Sc at the (10-12)[1-210] symmetric tilt grain boundary in hcp Ru (one solute atom per 0.69 nm²) was studied in DFT (r2SCAN) (remark: not checked against measurements), where its free-surface segregation energy from a substitutional site in bulk Ru (negative if bound) (solute at its most stable site on either fracture surface) equals -2.02 eV.